## NaEuP3O9 [P-1]
r²SCAN results
field gradient Vzz (Na): 1.04 ×10²¹ V/m²
field gradient's asymmetry (Na): 0.75
quadrupole coupling size (Na): 2.62 MHz
highest NQR line (Na): 1.43 MHz
field gradient Vzz (Eu): 12.6 ×10²¹ V/m²
field gradient's asymmetry (Eu): 0.30

## intermetallic Zr₂AgGa₂ [P4/mbm]
r²SCAN results
field gradient Vzz (Ga): -6.27 ×10²¹ V/m²
field gradient's asymmetry (Ga): 0.31
quadrupole coupling size (Ga): 25.9 MHz
highest NQR line (Ga): 13.2 MHz

## intermetallic TiV₈ [I4/mmm]
r²SCAN results
field gradient Vzz (Ti): -4.83 ×10²¹ V/m²
field gradient's asymmetry (Ti): 0.70
quadrupole coupling size (Ti): 28.9 MHz
highest NQR line (Ti): 5.86 MHz

## Sm(SeO₃)Cl [Pnma]
r²SCAN results
field gradient Vzz (Se): -36.1 ×10²¹ V/m²
field gradient's asymmetry (Se): 0.17
field gradient Vzz (Cl): 4.70 ×10²¹ V/m²
field gradient's asymmetry (Cl): 0.38
quadrupole coupling size (Cl): 9.29 MHz
highest NQR line (Cl): 4.76 MHz

## PdAuBi4 [I4/mcm]
r2SCAN+rVV10 results
field gradient Vzz (Pd): -0.64 ×10²¹ V/m²
field gradient's asymmetry (Pd): 0.00
quadrupole coupling size (Pd): 10.2 MHz
highest NQR line (Pd): 3.05 MHz
field gradient Vzz (Bi): 11.6 ×10²¹ V/m²
field gradient's asymmetry (Bi): 0.81

## Ta2Nb10InSn3 [Pmmm]
r²SCAN results
field gradient Vzz (Ta): -4.85 ×10²¹ V/m²
field gradient's asymmetry (Ta): 0.95
quadrupole coupling size (Ta): 372 MHz
highest NQR line (Ta): 71.9 MHz
field gradient Vzz (In): -0.80 ×10²¹ V/m²
field gradient's asymmetry (In): 0.05

## LiGaSnF₆ (lithium gallium tin fluoride) [P312]
r²SCAN results
field gradient Vzz (Li): -0.013 ×10²¹ V/m²
field gradient's asymmetry (Li): 0.00
quadrupole coupling size (Li): 0.013 MHz
highest NQR line (Li): 0.006 MHz
field gradient Vzz (Ga): 0.48 ×10²¹ V/m²
field gradient's asymmetry (Ga): 0.00

## Hf3Fe2Co [P4/mmm]
r²SCAN results
field gradient Vzz (Fe): 0.61 ×10²¹ V/m²
field gradient's asymmetry (Fe): 0.30
field gradient Vzz (Co): 1.15 ×10²¹ V/m²
field gradient's asymmetry (Co): 0.28
quadrupole coupling size (Co): 11.7 MHz
highest NQR line (Co): 2.49 MHz

## C₄H₅N₃BrCl [P-1]
r2SCAN+rVV10 results
field gradient Vzz (Br): 81.8 ×10²¹ V/m²
field gradient's asymmetry (Br): 0.04
quadrupole coupling size (Br): 610 MHz
highest NQR line (Br): 305 MHz
field gradient Vzz (Cl): 2.49 ×10²¹ V/m²
field gradient's asymmetry (Cl): 0.95

## MgHf4Zn [P4/mmm]
r²SCAN results
field gradient Vzz (Mg): -0.84 ×10²¹ V/m²
field gradient's asymmetry (Mg): 0.00
quadrupole coupling size (Mg): 4.04 MHz
highest NQR line (Mg): 1.21 MHz
field gradient Vzz (Zn): -0.92 ×10²¹ V/m²
field gradient's asymmetry (Zn): 0.00

## intermetallic Y₂RhIrAl₄ [Amm2]
r²SCAN results
field gradient Vzz (Rh): 3.83 ×10²¹ V/m²
field gradient's asymmetry (Rh): 0.53

## double perovskite Sr₂NiTeO₆ [C2/m]
r2SCAN+U results
field gradient Vzz (Sr): -2.86 ×10²¹ V/m²
field gradient's asymmetry (Sr): 0.51
quadrupole coupling size (Sr): 21.1 MHz
highest NQR line (Sr): 3.44 MHz
field gradient Vzz (Ni): -0.43 ×10²¹ V/m²
field gradient's asymmetry (Ni): 0.21

## Gd₂RhGa₄Ge₂ (gadolinium rhodium gallium germanide) [I4/mmm]
r²SCAN results
field gradient Vzz (Gd): -0.53 ×10²¹ V/m²
field gradient's asymmetry (Gd): 0.67
quadrupole coupling size (Gd): 16.1 MHz
highest NQR line (Gd): 8.66 MHz
field gradient Vzz (Rh): 1.21 ×10²¹ V/m²
field gradient's asymmetry (Rh): 0.47

## Ba₃Mg₂PuO₉ (barium magnesium plutonium oxide) [P-3m1]
r²SCAN results
field gradient Vzz (Mg): 0.29 ×10²¹ V/m²
field gradient's asymmetry (Mg): 0.42
quadrupole coupling size (Mg): 1.39 MHz
highest NQR line (Mg): 0.403 MHz

## BaSnTeO₆ [P312]
r²SCAN results
field gradient Vzz (Ba): -10.8 ×10²¹ V/m²
field gradient's asymmetry (Ba): 0.00
quadrupole coupling size (Ba): 61.4 MHz
highest NQR line (Ba): 30.7 MHz
field gradient Vzz (Sn): 5.18 ×10²¹ V/m²
field gradient's asymmetry (Sn): 0.00

## Cs₂InPuBr₆ (cesium indium plutonium bromide) [P2₁/c]
r2SCAN+U results
field gradient Vzz (Cs): -2.05 ×10²¹ V/m²
field gradient's asymmetry (Cs): 0.68
quadrupole coupling size (Cs): 0.170 MHz
highest NQR line (Cs): 0.035 MHz
field gradient Vzz (In): 0.80 ×10²¹ V/m²
field gradient's asymmetry (In): 0.14